Compound & Space group & Case & Method & Remark & Result \\
\hline
Pd$_{2}$Au$_{3}$In$_{3}$ intermetallic & #157 & - & r2SCAN meta-GGA & - & lattice constant a 7.197 Å; lattice constant c 3.294 Å \\
SrYAl$_{4}$ intermetallic & #216 & V$_{Sr}^{0}$, 24-site supercell, all Δμ = 0 relative to the elemental phases & MS1 & doubtful: it includes the strain energy of another functional's geometry & defect formation energy 1.31 eV \\
Cu$_{2}$GeTe$_{4}$Tl$_{2}$ & #42 & (110)-oriented surface, 8.3 Å thick film & r2SCAN meta-GGA & - & ionization energy 5.09 eV \\
V$_{2}$Ni$_{9}$Ga intermetallic & #123 & Si$_{Ga}$, substitution level 1/4 & r2SCAN meta-GGA & - & density of states within about 0.4 eV of the Fermi level 0.821 states/eV per atom; spin polarisation near the Fermi level 37.32 %; largest spin moment on one atom 0.576 μB \\
W$_{2}$Mo intermetallic & #12 & - & HSE06 hybrid DFT & - & density of states within about 0.4 eV of the Fermi level 0.349 states/eV per atom \\
MoRhPt intermetallic & #107 & (110)-oriented surface, 5.8 Å thick film & r2SCAN meta-GGA & - & work function 4.94 eV \\
SSnTe & #74 & (110)-oriented surface, 11.1 Å thick film & r2SCAN meta-GGA & doubtful: this method may have relaxed the cell to another structure than the given one & calculated smallest direct gap 0.614 eV \\
Cd$_{4}$SSe$_{2}$Te$_{2}$Zn & #5 & - & r2SCAN meta-GGA & - & hole mass (harmonic mean over directions) 0.254 m_e; energy of mixing from Cd4ZnSTe4 and Cd4ZnSSe4 in the Imm2 structure 8.081 meV/atom \\
rubidium vanadium arsenide Rb$_{2}$VAs$_{2}$ & #72 & Nb$_{V}$, substitution level 1/6 & optPBE-vdW & - & net spin moment of the cell 6 μB; largest spin moment on one atom 1.389 μB \\
Pb2HgO2Cl2 & C2/m & sheet, 1 layer & r2SCAN+rVV10 & - & electron affinity 3.03 eV \\
Co$_{4}$Pd$_{3}$ intermetallic & #156 & - & HSE06 hybrid DFT & doubtful: it includes the strain energy of another functional's geometry & energy of formation -0.14 eV/atom \\
Mg$_{2}$Pd$_{5}$Al intermetallic & #55 & - & PET-OMat-S (machine-learned potential) & - & shear modulus (Hill average) 50.34 GPa; Young's modulus (Hill average) 133.0 GPa; Poisson's ratio (Hill average) 0.321; longitudinal speed of sound in a polycrystal 4.823 km/s; transverse speed of sound in a polycrystal 2.474 km/s; elastic Debye temperature 332.1 K \\
Y$_{6}$Au$_{5}$Sn intermetallic & #65 & (010)-oriented surface, 22.8 Å thick film & DFT-LDA & - & work function 3.63 eV \\
CaSc$_{2}$In$_{9}$ intermetallic & #123 & H$_{i}^{0}$, 24-site supercell, all Δμ = 0 relative to the elemental phases & DFT-LDA & doubtful: it includes the strain energy of another functional's geometry & defect formation energy 0.14 eV \\
MgNi$_{4}$Al$_{8}$ intermetallic & #12 & - & HSE06 hybrid DFT & - & density of states within about 0.4 eV of the Fermi level 0.254 states/eV per atom \\
potassium sodium phosphide KNa$_{2}$P & #59 & - & r2SCAN+rVV10 & - & volume 27.4 Å³/atom \\